{"formula": "Al3BN4", "sg": "Cm", "xc": "r²SCAN+rVV10", "calculated band gap [eV]": 4.50}
{"formula": "GdNi2Ge2", "sg": "I4/mmm", "case": "(116) surface", "xc": "DFT (r2SCAN)", "surface energy [J/m2]": 1.37}
{"formula": "BaPt", "sg": "P6_3/mmc, #194", "xc": "DFT (r2SCAN)", "density [g/cm³]": 9.05, "energy above competing phases [meV/atom]": -44, "cohesive energy [eV/atom]": 4.74, "states at Fermi level [per eV per atom]": 0.25}
{"formula": "Ti4GeSi7", "sg": "I212121", "case": "(101) surface", "xc": "DFT (r2SCAN)", "surface energy [J/m2]": 1.92}
{"formula": "PbTeSe3", "sg": "P2_1/c, #14", "xc": "r²SCAN+rVV10", "volume [Å³/atom]": 30.0}
{"formula": "Ac6IrO12", "sg": "R-3, #148", "xc": "r²SCAN+rVV10", "volume [Å³/atom]": 17.4}
{"formula": "BiAuO2", "sg": "P2_1/m, #11", "xc": "HSE06 with spin-orbit coupling", "calculated band gap [eV]": 1.59}
{"formula": "Mo3N2", "sg": "Immm", "case": "(150) surface", "xc": "r²SCAN+rVV10", "surface energy [J/m2]": 2.31}